First-principles data

uncovered (110) face of molybdenum, surface Mo atom (bonded to 10 Mo, and to N of the adsorbate; level with the adsorbate-free surface's top heavy atom) beside reacted trisilylamine (split into H7NSi3 (on Mo) and 2 × H (on Mo)), adsorption density 0.89 nm⁻² / r²SCAN on r²SCAN+rVV10 geometries (remark: other products may be lower) / Bader charge of Mo (ground state): 0.31 e / Bader charge of Mo (with the core hole, counting its charge): -0.19 e